Calculated properties

[PET-OMAD-S (machine-learned potential)] CdIn4P4S (R3m, no. 160): formation energy from the elements = -0.28 eV atom⁻¹
[SCAN+rVV10] ordered Sr0.5Ca0.5Ga (Amm2, no. 38): density of states N(E) averaged over approximately E_F ± 0.2 eV = 0.471 states/eV per atom, avg. Fermi velocity v_F = 5.157 10⁵ m/s
[PBEsol] Sr2GeSiN4 (I-4, no. 82): elastic Debye temperature θ_D = 501.5 K
[HSE06] Ag2HgSnS3Se (Cm, no. 8): atomic volume = 25.7 Å³ per atom
[r2SCAN] W2Ru2CN (Pm, no. 6): ⟨d⟩ from the W site to its 3 NNs = 2.128 Å
[PBEsol] Ti3Cu2 (I4/mmm) (remark: doubtful): ħω_p,c = 2.938 eV
[HSE06] NiZnAs (F-43m, no. 216): density of states N(E) averaged over approximately E_F ± 0.4 eV = 0.332 states/eV per atom
[PBEsol] TiTaHfRu3 (P3m1): basal-plane ρλ = 13.85 10⁻¹⁶ Ω m², product of resistivity and electron mean free path along the c direction = 12.13 10⁻¹⁶ Ω m², ν (Hill average) = 0.324, longitudinal sound velocity v_l (polycrystalline) = 5.354 km/s, v_t (polycrystal) = 2.731 km/s, elastic Debye temperature θ_D = 366.4 K
[HSE06] Pt2AgCu (P4mm, no. 99): density of states N(E) averaged over approximately E_F ± 0.2 eV = 0.388 states/eV per atom, avg. Fermi velocity v_F = 8.408 10⁵ m/s
[r2SCAN] CrB-type YGe, sheared by +2.4% between the [010] and [100] axes: theoretical bandgap energy = 0.00 eV; vs measured: unstrained YGe (Cmcm): band gap = 0 eV (metallic, no gap)
[PBEsol] Sr6As3I2Cl (C2/m, no. 12): total (electronic + ionic) dielectric constant = 16.2
[HISS] SrMgS2O8 (R-3): atomic volume = 11.8 Å³ per atom
[r2SCAN] Zn2HgSnS4 (Pmm2, no. 25): formation energy from the elements = -0.45 eV atom⁻¹
[PBEsol] HgZnSeTe (R3m): isotropic shear modulus μ (Hill approximation) = 16.77 GPa, Hill Young's modulus E_H = 45.09 GPa, C11 = 70.27 GPa, C12 = 34.40 GPa, C13 = 34.66 GPa, C33 = 88.86 GPa
[AM05] CaTaNbO6 (Cm, no. 8): atomic volume = 13.8 Å³ per atom
[HISS+SOC] ordered InAs0.8Sb0.2 (I-4m2, no. 119), uniaxially strained by +0.8% along [001]: theoretical smallest direct gap = 0.381 eV, E(ε) − E(0) = 0.351 meV atom⁻¹, uniaxial stress σ (positive in tension) = 0.501 GPa